1. TiSi(210)/ZnO(10-10): r²SCAN+rVV10 with HSE06 band edges (remark: this method failed a lab check: a barrier's change between two metals on one substrate) φ_Bn 0.0196 eV, φ_Bp 2.50 eV
2. SrS(100) grown on Sr3As4(110): r²SCAN+rVV10 separation work 0.561 J/m², shortest nearest-neighbor distance across the interface 2.98 angstrom, interface dipole -0.416 eV
3. bilayer with MoSTe on top of WSe2: HSE06 with r²SCAN's spin-orbit shift computed band gap of WSe2 1.72 eV, computed band gap of MoSTe 1.49 eV
4. V on a ZrO2 substrate: r2SCAN (remark: a learned potential made the glass) work function of the separated electrode 3.95 eV, work of separation W_sep without relaxation 3.98 J/m²
5. BaSnO3(100) with a V2Se9(110) overlayer: r²SCAN+rVV10 with HSE06 band edges valence band offset E_v(V2Se9) − E_v(BaSnO3) 1.61 eV, conduction band offset E_c(V2Se9) − E_c(BaSnO3) 0.559 eV
6. Pm-3m LuPd(100) on P-31m CaSb2O6(10-12): r²SCAN+rVV10 shortest nearest-neighbor distance across the interface 2.09 angstrom, interface dipole -0.480 eV
7. Sr2CaO3 (space group P-3m1): r2SCAN magnetization M 0.00 Bohr magnetons per atom
8. Ag(111)/Ag2SO4(001): r²SCAN+rVV10 with HSE06 band edges (remark: this method failed a lab check: a barrier's change between two metals on one substrate) φ_Bn 1.45 eV, φ_Bp 1.72 eV
9. BiNbO4(110) with a Te3SeO8(001) overlayer: r²SCAN+rVV10 with HSE06 band edges valence band offset E_v(Te3SeO8) − E_v(BiNbO4) 0.696 eV, conduction band offset E_c(Te3SeO8) − E_c(BiNbO4) 0.472 eV
10. amorphous Zn0.6Sn0.4O1.4 on GaN: dielectric-dependent PBE0 (remark: a learned potential made the glass) computed forbidden gap width of the dielectric 3.00 eV
11. GaP(110) with a CdTe(110) overlayer: r²SCAN+rVV10 with HSE06 band edges valence band offset E_v(CdTe) − E_v(GaP) -0.247 eV, conduction band offset E_c(CdTe) − E_c(GaP) -1.17 eV
12. Ti6O(0001)/K2S(111): r²SCAN+rVV10 with HSE06 band edges (remark: this method failed a lab check: a barrier's change between two metals on one substrate) φ_Bn -0.103 eV, φ_Bp 3.46 eV
13. Ba3Hf2O7 (space group I4/mmm): HSE06 computed band gap E_g 5.19 eV
14. ScIr3B (space group Pm-3m): r2SCAN magnetization M 0.00 Bohr magnetons per atom
15. cubic PbTiO3(100) grown on InBr(010): r²SCAN+rVV10 separation work 0.545 J/m², shortest nearest-neighbor distance across the interface 2.57 angstrom, interface dipole -0.0372 eV
16. Fm-3m PaAs(100) on Fm-3m Ni(100): r²SCAN+rVV10 separation work 3.42 J/m², shortest nearest-neighbor distance across the interface 2.35 angstrom, work function of PaAs minus that of Ni -1.51 eV
17. P63/mmc C(0001) on P312 SrGeTeO6(11-22): r²SCAN+rVV10 with HSE06 band edges (remark: this method failed a lab check: a barrier's change between two metals on one substrate) φ_Bn 1.29 eV, φ_Bp 3.96 eV
18. P63mc CdS(10-10) on Fm-3m SrF2(111): r²SCAN+rVV10 with HSE06 band edges valence band offset E_v(CdS) − E_v(SrF2) 3.60 eV, conduction band offset E_c(CdS) − E_c(SrF2) -3.28 eV
19. MoSi2/Ge(111) Schottky junction: r2SCAN interface energy 1.68 J/m²
20. Cu2O(111) with a K3Sb(10-10) overlayer, fit 2: r²SCAN+rVV10 with HSE06 band edges valence band offset E_v(K3Sb) − E_v(Cu2O) -0.248 eV, conduction band offset E_c(K3Sb) − E_c(Cu2O) -1.33 eV
21. I-42m Cu2CdSiTe4(001) on F-43m InP(110): r²SCAN+rVV10 separation work 0.560 J/m², shortest nearest-neighbor distance across the interface 2.20 angstrom, interface dipole -0.0508 eV
22. TiW(111) [bcc (111)] grown on CaMg2Sb2(0001), fit 4: r²SCAN+rVV10 shortest nearest-neighbor distance across the interface 2.76 angstrom, interface dipole 0.359 eV
23. PrHg(100)/PbZrO3(001): r²SCAN+rVV10 with HSE06 band edges (remark: this method failed a lab check: a barrier's change between two metals on one substrate; 4f levels left out) φ_Bn 0.381 eV, φ_Bp 3.15 eV
24. monolayer Sb2Te3 on In(001): r²SCAN+rVV10 with HSE06 band edges (remark: this method failed a lab check: a barrier's change between two contacts, against spectra) φ_Bn -0.228 eV, φ_Bp 0.962 eV